DFT results

cubic BN by PET-OMAD-S (machine-learned potential) (remark: doubtful: it includes the strain energy of another functional's geometry) -> total energy with respect to the P63/mmc structure -38.80 meV/atom
C (space group R-3m), started as R-3m (form 1) by rev-vdW-DF2 -> total energy with respect to the P63/mmc structure 5.71 meV/atom